formula, symmetry, system, functional, remark, result
baddeleyite-type HfO2, -, "complex formed by a S-for-O substitution and a H interstitial defect, charge 0, spin 1/2, on the O site with 3 Hf at a mean 2.08 Å, about C1 symmetry, nucleus: S with 1 H at 1.84 Å and 3 Hf at 2.39 to 2.57 Å, part of the defect, 1.84 Å from the atom with the most spin", HSE06, this charge is never the stable one, quadrupole coupling eQVzz/h of ³³S -20.1 MHz; field-gradient asymmetry η 0.27; net spin on the atom (in its Voronoi cell) 0.314 electrons; net s spin on the atom (in its PAW sphere) 0.008 electrons; net p spin on the atom (in its PAW sphere) 0.193 electrons; net d spin on the atom (in its PAW sphere) 0.009 electrons
wurtzite ZnO, P63mc, "S on O's site, charge +1, spin 1/2, about C1 symmetry, nucleus: S with 4 Zn at 2.26 to 2.28 Å, part of the defect and with the most spin", PBEsol on HSE06 geometries, this charge is never the stable one; not fully relaxed; probably depends on the cell's size; sensitive to the k-mesh, quadrupole coupling eQVzz/h of ³³S -4.53 MHz; net spin on the atom (in its Voronoi cell) 0.089 electrons
AlN, -, "complex formed by a Ga-for-Al substitution and a S-for-N substitution, charge 0, spin 1/2, about Cs symmetry, nucleus: S with 3 Al at 2.21 to 2.25 Å and 1 Ga at 2.36 Å, part of the defect, 2.36 Å from the atom with the most spin", DD-PBE0 on HSE06 geometries, -, quadrupole coupling eQVzz/h of ³³S -0.29 MHz; net spin on the atom (in its Voronoi cell) -0.002 electrons
4H-SiC, -, "complex formed by a S-for-C substitution and a Si-site vacancy, 4H polytype, charge +1, spin 3/2, on the hexagonal site of Si and the quasi-cubic site of C, about Cs symmetry, nucleus: S with 3 Si at 2.19 to 2.20 Å, part of the defect, 3.01 Å from the atom with the most spin", r2SCAN on HSE06 geometries, a state with opposed spins is lower; the ground state is unsure, quadrupole coupling eQVzz/h of ³³S 7.20 MHz; net spin on the atom (in its Voronoi cell) 0.101 electrons